Simulation summary

compound; symmetry; method; result
Ba2RuF8; C2/m, #12; r²SCAN; net moment 0.00 μB per atom
K3Ac2NpTe6; C2/m, #12; r2SCAN+rVV10; largest spin moment within a sphere 3.87 μB
Cu4GaP10; R3m, #160; r²SCAN; resistivity times mean free path along worst axis 41.5 ×10⁻¹⁶ Ω m²
Bi2Co2O7; Fd-3m, #227; r2SCAN+U; "interband ε2 (0.5 eV) 0.05; interband ε2 (0.75 eV) 0.12; interband ε2 (1 eV) 2.3; interband ε2 (1.25 eV) 12; interband ε2 (1.5 eV) 24; interband ε2 (2 eV) 8.1"